Simulation summary

1. Ta2WOs (Fm-3m), (110) surface: the study of adsorption in HSE06+D4 (starting from r2SCAN's structures) adsorption energy of H by HSE06+D4 -1.22 eV
2. Sn3WO6 (C2/c), (001) surface: the study of adsorption in HSE06+D4 (starting from r2SCAN's structures) adsorption energy of H by HSE06+D4 0.70 eV